crystal	symmetry	case	functional	remark	result
Rh(hfac)(CO)2 adsorbed on Rh(211) precovered with 1.1 hfac per nm²	-	1.78 nm² cell, hfac: hexafluoroacetylacetonate	optB88-vdW//rev-vdW-DF2	the same calculation in rev-vdW-DF2 missed its lab check on clean surfaces; it binds differently on the clean surface	change in adsorption energy from the clean surface (positive if weaker) 0.56 eV
Q³ α-cristobalite SiO₂(101) surface (4.9 SiOH nm⁻²)	-	band of the Si-O stretch of OH bonded to Si (the lower in wavenumber of 2 such; 2 modes per cell) at the reacting site after the step O-Ru(C5H5)* + HCOOH → O-Ru(O2CH)* + CpH (earlier: RuCp2 binds at O-H and loses Cp as CpH), 1.6 nm² cell	r²SCAN+rVV10	not checked against measurements; the product may have lower forms	infrared intensity (per cell, field normal to the surface) 44 km/mol
GaP	F-43m	Ni on Ga's site at the Ga core of the 90° Shockley partial, Burgers vector 1/6⟨112⟩, line along ⟨110⟩, glide plane (111), core structure: glide set, with the double-period reconstruction, one defect per 15.4 Å of line	HSE06 on r²SCAN geometries	the same calculation in r2SCAN missed its lab check in Si	binding energy to the dislocation (positive if they attract, Fermi level at mid-gap, charge 0 at the core and -1 in the bulk) 0.57 eV; binding energy to the dislocation (positive if they attract, charge 0) 1.31 eV; binding energy to the dislocation (positive if they attract, charge -1) -0.30 eV
In-Ga-Zn oxide (amorphous, 1:4:1 metal atomic ratio)	-	O atom (neighbours Ga at 1.82 Å (which has 3 O), Ga at 1.86 Å (5 O), Zn at 2.02 Å (5 O); 2.86 Å from the defect) at interstitial H (charge -1; as H on metal; nearest metals Ga at 1.6 Å, Zn at 1.8 Å, Ga at 2.8 Å, Ga at 2.9 Å and In at 3.1 Å)	r2SCAN	not checked against measurements; a learned potential made the glass; usually not the lowest form at this charge; includes a lasting rearrangement of the glass; without the cell's charged background, about 0.2 eV higher per unit of positive charge; with the core hole its sign may differ	initial-state O 1s binding-energy shift (relative to its element's mean in the defect-free film) -0.60 eV; initial-state O 1s binding-energy shift (relative to the same atom without the defect) -0.67 eV
one adsorbed Pt atom on a (111)-oriented Au substrate compressed by 3% along both in-plane directions	-	-	r²SCAN+rVV10	this method missed its lab check on metal adatoms	adsorption energy from the free atom (negative if bound) -4.012 eV
the second transition state in the aqueous cleavage of the Si-N bond of Si(OH)F2-NHSiH3 (a cluster model of silicon nitride) by HF2⁻ with NH4⁺	-	3 further explicit waters, etchant at 1 mol/L, its parts already together, associative path; at this point: 2 H transfers	ωB97M-V/SMD//B3LYP-D4	-	Si-N Wiberg bond order (bond to the leaving group) 0.61; intrinsic atomic orbital charge on the central Si 1.97 e; intrinsic atomic orbital charge on the leaving N -1.09 e
pristine p(2×2)-reconstructed Ge(100) with buckled dimers	-	C atom (in C4H10AlO; bonded to 3 H and C; one of 2 alike) of the adsorbed product of the step AlMe2(OiPr) → AlMe(OiPr)* + Me*, coverage 0.78 per nm²	HSE06 ΔSCF on r²SCAN+rVV10 geometries	its lab check passed, but had no case like this; the product may have lower forms	core-level C 1s binding energy (from the vacuum level of the adsorbate-free surface, calibrated to one measured line) 289.92 eV
bare Cu(110) slab	-	surface Cu atom (bonded to 7 Cu, and to C of the adsorbate; 0.1 Å above the adsorbate-free surface's top heavy atom; one of 2 alike) beside the adsorbed product of the step ZnEt2 → ZnEt* + Et*, coverage 0.93 per nm²	RPBE ΔSCF on r²SCAN+rVV10 geometries	its lab check passed, but had no case like this; the product may have lower forms	core-level Cu 2p3/2 binding energy (from the Fermi level, calibrated to one measured line) 932.51 eV; core-level Cu 2p3/2 binding-energy shift (relative to the substrate's own line) -0.30 eV
GaN(101̄0) with all Ga on-top sites singly occupied by NH₂ and all N on-top sites by H	-	band of the symmetric C-H stretch of CH3 bonded to Si (3 modes per cell) at the reacting site after the step N-H* + SiMe3(NMe2) → N-SiMe3* + HNMe2, 1.0 nm² cell	r²SCAN+rVV10	the product may have lower forms	harmonic wavenumber of the band's lowest mode 2997 cm-1; harmonic wavenumber of the band's highest mode 3023 cm-1
c-elemental silicon	-	Yᵢ center, charge +3, atom: Y with 10 Si at 2.60 to 2.86 Å, part of the defect	r²SCAN ΔSCF	such values missed their lab check, which had only other elements; one k-point can split like atoms by about 0.3 eV; less sure, as charge may have moved towards the hole	core-level Y 3d binding-energy shift (relative to Y on Si's site at charge -1) 0.31 eV; final-state (screening) part of the Y 3d shift (relative to Y on Si's site at charge -1) -0.12 eV
amorphous In-Ga-Zn oxide (In:Ga:Zn = 3:1:1)	-	O atom (neighbours Zn at 1.84 Å (which has 4 O), Ga at 1.87 Å (4 O), In at 2.16 Å (6 O); 2.16 Å from the defect) at an O vacancy (charge +2; the missing O was bonded to 1 In, 1 Ga and 1 Zn; nearest metals In at 2.1 Å, Ga at 2.1 Å, Zn at 2.4 Å, In at 3.2 Å and Ga at 3.3 Å)	HSE06 on r²SCAN geometries	such values missed their lab check; a learned potential made the glass	quadrupole coupling C_Q of ¹⁷O 4.13 MHz; field-gradient asymmetry η 0.69
Al(C2H5)Cp adsorbed on Al-terminated Ni2Al3(10-11)	-	-	optB88-vdW//rev-vdW-DF2	the same calculation in rev-vdW-DF2 missed its lab check; an adsorbate's ring lies on the surface, and has nearly left its metal	formation energy (against Al(s), CH4(g) and H2(g)) 5.40 eV
amorphous ternary oxide containing gallium and zinc in a mole ratio of 2 to 1	-	O atom (of a hydroxyl; neighbours Ga at 1.89 Å (which has 5 O), Zn at 1.95 Å (4 O); H at 0.968 Å; 0.97 Å from the defect) at interstitial H (charge +1; as a hydroxyl; nearest metals Zn at 2.4 Å, Ga at 2.4 Å, Ga at 2.6 Å, Zn at 2.6 Å and Ga at 2.8 Å)	LAK ΔSCF on r²SCAN geometries	a learned potential made the glass; includes a lasting rearrangement of the glass; without the cell's charged background, about 0.2 eV higher per unit of positive charge	core-level O 1s binding-energy shift (relative to its element's mean in the defect-free film) 1.06 eV
pristine InAs(110)	-	etch step Br2(g) → Br (on 1 As) + Br (on 1 In) (Br2 breaking its Br-Br bond), 1.57 nm² cell	HSE06-D3(BJ)//r²SCAN+rVV10	not checked against measurements; a barrierless path may exist; the saddle may be that of another motion	activation barrier (from the adsorbed state) 0.09 eV; transition-state energy (relative to the separated reactants) -0.74 eV; reverse barrier 1.83 eV
amorphous ternary oxide containing indium and zinc in a mole ratio of 5 to 1	-	In atom (neighbours O at 2.07, 2.14, 2.17, 2.22 and 2.34 Å; H at 1.82 Å; nearest metal In at 3.17 Å; 1.82 Å from the defect) at interstitial H (charge -1; as H on metal; nearest metals In at 1.8 Å, In at 1.9 Å, Zn at 2.2 Å, Zn at 3.5 Å and In at 3.5 Å)	r²SCAN ΔSCF	not checked against measurements; a learned potential made the glass; usually not the lowest form at this charge; without the cell's charged background, about 0.2 eV higher per unit of positive charge	core-level In 3d binding-energy shift (relative to its element's mean in the defect-free film) -0.41 eV
hydroxyl-terminated α-Al₂O₃(0001) (15.3 μ-OH/nm²)	-	band of the O-H stretch of hydrogen-bonded OH bonded to two Al and Ru (the lower in wavenumber of 2 such; one mode per cell) at the reacting site after the step O-H* + RuCp2 → O-Ru(C5H5)* + CpH, 1.4 nm² cell	PBEsol	such values missed their lab check in r2SCAN+rVV10; the product may have lower forms	harmonic wavenumber 3317 cm-1